DFT results

- Tl3LaCu2Se4 in C2/m: r²SCAN+rVV10 volume 27.0 Å³/atom
- cubic PdMo₄Nb₃ in Im3̄m: rev-vdW-DF2 volume 16.2 Å³/atom
- rhombohedral Al₂Sc₃C₂O₂N in R3̄m: DFT-r2SCAN volume 11.6 Å³/atom
- tetragonal Cu₂ThSi₂ in I4/mmm: DFT-r2SCAN volume 16.5 Å³/atom